{"formula": "Y3Fe2Ni7", "sg": "No. 166", "xc": "r²SCAN", "NN Fe–Ni separation [Å]": 2.40, "smallest nickel–nickel separation d_min [Å]": 2.48, "NN Y–Ni separation [Å]": 2.87, "NN Y–Fe separation [Å]": 2.89}
{"formula": "Au8Zn", "sg": "No. 71", "xc": "r²SCAN", "product of resistivity and electron mean free path along the least favourable axis [×10⁻¹⁶ Ω m²]": 10.5}